Calculated properties

Crystal  Theory  Remark  Exchange diffusion barrier with a surface atom [eV]
a single W adatom on Ru(0001) with Au in a quarter of its top layer  r²SCAN+rVV10  not checked against measurements; the program warned about an electronic state; the slab's magnetism may be an artefact; the added element's arrangement is assumed  2.257
single rhenium atom on the (111) face of platinum  r²SCAN+rVV10  this method missed its lab check on barriers; the program warned about an electronic state  0.841